DFT results

Q: What does RPBE give for a Bi monomer on Au(111) (remark: the same calculation in r2SCAN+rVV10 missed its lab check on metal adatoms)?
A: The adsorption energy from the free atom (negative if bound) is -2.414 eV.

Task: estimate the r2SCAN+rVV10 result for an isolated W adatom on Cu(110) under 1.5% biaxial tensile strain (remark: this method missed its lab check on metal adatoms; the adatom is metastable, as it's lower once it enters or rearranges the surface; functionals disagree on its spin).
Answer: adsorption energy from the free atom (negative if bound) -4.091 eV

Q: What does RPBE give for a Re monomer on Ta(110) (remark: the same calculation in r2SCAN+rVV10 missed its lab check on metal adatoms)?
A: The adsorption energy from the free atom (negative if bound) is -6.339 eV.

Q: What does PBEsol give for a single Ta adatom on Nb(110) (remark: the same calculation in r2SCAN+rVV10 missed its lab check on metal adatoms)?
A: The adsorption energy from the free atom (negative if bound) is -6.971 eV.